| Formula | Symmetry | Functional | Remark | Total magnetic moment per atom [μB/atom] |
|---|---|---|---|---|
| Zn4Cu2Sr9O14 | C2/m | hybrid DFT (HSE06) | - | 0.0 |
| NiSb2O4 | P42/mbc | DFT (r2SCAN) | - | 0.0 |
| Al18Ta2Mg3 | Fd-3m | DFT (r2SCAN) | - | 0.0 |
| PbNiY | P63mc | DFT (r2SCAN) | - | 0.0 |
| Al4PdTi3 | P4/mmm | DFT (r2SCAN) | - | 0.0 |
| GdBaCl5 | C2/c | DFT (r2SCAN) | the magnetic order is undecided | 1.0 |
| InAsO3 | R-3 | HSE06+D3 | - | 0.0 |
| LaIrCu | Pnma | DFT (r2SCAN) | - | 0.0 |
| SnB4O7 | Pmn21 | hybrid DFT (HSE06) | - | 0.0 |
| MnMo16W15 | F-43m | DFT (r2SCAN) | the magnetic order is undecided | 0.1 |
| Ga6Ba5O14 | Cmc21 | DFT (r2SCAN) | - | 0.0 |
| CoTbGe | Pnma | DFT (r2SCAN) | 4f moments left out | 0.0 |
| Ca4Ta2O9 | P-3c1 | hybrid DFT (HSE06) | - | 0.0 |
| Ni2La3Si3 | Cmcm | DFT (r2SCAN) | - | 0.0 |
| YTe2 | P4/nmm | r²SCAN+rVV10 | - | 0.0 |
| V3BaO8 | P21/m | r²SCAN+U+rVV10 | - | 0.0 |